Formula & System & Theory & Result \\
\hline
theta-alumina & aluminum–oxygen divacancy, charge +1, spin 1, on the Al site with 4 O at a mean 1.77 Å and the O site with 3 Al at a mean 1.83 Å, about C1 symmetry, nucleus: Al with 6 O at 1.82 to 1.95 Å, part of the defect, 3.57 Å from the atom with the most spin & HSE06 hybrid DFT & ²⁷Al quadrupolar coupling constant 5.96 MHz; EFG asymmetry (V$_{xx}$ − V$_{yy}$)/V$_{zz}$ 0.51; N↑ − N↓ in the atom's Voronoi cell -0.009 electrons; s-projected spin magnetization within the atom's PAW sphere -0.003 electrons; p-projected spin magnetization within the atom's PAW sphere -0.004 electrons; d-orbital spin population in the atom's PAW sphere -0.002 electrons \\
wurtzite aluminum nitride & antisite N on the Al sublattice, charge -3, spin 1/2, about C1 symmetry, nucleus: Al with 4 N at 1.83 to 1.90 Å, 3.64 Å from the atom with the most spin & DD-PBE0 on HSE06 geometries & ²⁷Al quadrupolar coupling constant -3.93 MHz; N↑ − N↓ in the atom's Voronoi cell 0.002 electrons \\